Computed values

| Formula | Symmetry | Case | Method | Remark | Result | lab value |
|---|---|---|---|---|---|---|
| KAg2BS3 | No. 36 | - | r²SCAN+rVV10 | - | ρ 4.26 g/cm^3; energy relative to competing phases 25 meV per atom; crystal binding energy relative to isolated atoms 3.86 eV/atom | - |
| Cs2HfTe3 | No. 63 | - | PBE | - | average volume per atom 46.6 Å3/atom | - |
| Rb2AgSe2 | No. 139 | - | HSE06 | - | computed Eg (direct) 1.61 eV | - |
| Mg3MnO4 | No. 31 | - | r²SCAN+rVV10 | - | ρ 3.30 g/cm^3; energy relative to competing phases 117 meV per atom; crystal binding energy relative to isolated atoms 5.17 eV/atom | - |
| Mg2InO2(BO3) | No. 10 | - | r2SCAN | - | average volume per atom 10.4 Å3/atom | - |
| YInN2 | No. 33 | - | r2SCAN | - | average volume per atom 16.7 Å3/atom | - |
| NaI | No. 225 | - | HSE06 | - | computed Eg (direct) 4.78 eV | band gap = 5.9 eV (300 K, Tl-activated scintillator) |
| 3R-YCuO2 | - | - | PBE | - | formation energy from the elements -2.38 eV/atom | - |
| RuNbO4 | No. 7 | - | r2SCAN | - | formation energy from the elements -2.12 eV/atom | - |
| CaLaAu2Ge2 | P-6m2 | - | r2SCAN | - | ρ 8.75 g/cm^3; energy relative to competing phases 23 meV per atom; crystal binding energy relative to isolated atoms 4.30 eV/atom; DOS at EF 0.52 per eV per atom | - |
| Gd2S3 | No. 137 | - | PBE | - | formation energy from the elements -2.06 eV/atom | - |
| VO(OH) | Pc | transition: Néel | r²SCAN+U fit to orders, Monte Carlo | - | antiferromagnetic ordering temperature T_N by total-energy mapping 141 K | - |
| CoIn | No. 191 | - | r2SCAN | - | average volume per atom 17.8 Å3/atom | - |
| Na4AgAuP2 | No. 12 | - | HSEsol | - | computed Eg (direct) 0.98 eV; computed band gap with SOC 0.86 eV; ρ 4.52 g/cm^3; energy relative to competing phases -5 meV per atom | - |
| CsLi2Br3 | No. 71 | - | DD-r²SCANH with spin-orbit coupling | - | computed electronic band gap 7.22 eV | - |
| K3NaP6 | No. 22 | - | r²SCAN+rVV10 | - | average volume per atom 26.2 Å3/atom | - |
| Co3Si | No. 225 | - | r2SCAN | - | shear modulus of elasticity 102 GPa; tensile modulus 266 GPa | - |
| Mg2NbN3 | No. 36 | - | DD-r²SCANH with spin-orbit coupling | - | bandgap difference (lowest direct − fundamental, DD-r2SCANH) 0.16 eV | - |
| Cr(AsF6)F2 | No. 15 | - | r²SCAN+U+rVV10 | the magnetic order is undecided | maximum local magnetic moment 2.41 μB; μ_0M_s 0.22 T; energy by which FM order is favored over the best competing order 0.0 meV per magnetic atom | - |
| LiNiO2 | No. 141 | - | r²SCAN+U | - | ρ 4.88 g/cm^3; energy relative to competing phases 22 meV per atom; DOS at EF 0.05 per eV per atom | LiNiO2 (layered, R-3m): density = 4.7 g/cm³ |
| VBrCl2 | C2/m | - | r²SCAN+U | - | average volume per atom 25.7 Å3/atom | - |
| MnRhSi | No. 62 | - | PBEsol+DMFT at 600 K with a fixed double counting | - | magnetic-ion PDOS normalized to the total DOS at the poorer DMFT gap edge (0 when the gap is absent or determined by a wide band) 0.0 %; mean long-time local moment on manganese in dynamical mean-field theory 3.4 μB | - |
| Na4SO5 | C2/c | - | HSE06 | - | computed Eg (direct) 4.45 eV | - |
| SrNi2F6 | No. 121 | - | r2SCAN | - | formation energy from the elements -2.87 eV/atom | - |